DFT results

Within HSE06 on r2SCAN+rVV10 geometries, a slab model of the orthorhombic Pca21 HfO2 (001) surface (free-standing, 6 cation layers) (bulk P ∥ c, 2 HF/face taken up in a 26 Å² cell, P+ and P− faces as cut) (remark: not checked against measurements; the film left that phase as it relaxed, and what it became depends on the search; sensitive to the arrangement of H; the k-mesh can miss a band edge) is found to have an IP of the P+ surface of 7.51 eV, an ionisation energy I of the surface with negative bound charge of 7.16 eV, an electron affinity E_vac − E_C on the side with positive bound polarization charge of 1.67 eV, an electron affinity (negative polarization face) of 1.31 eV and a calculated band-gap energy (counting any surface states) of 5.8 eV.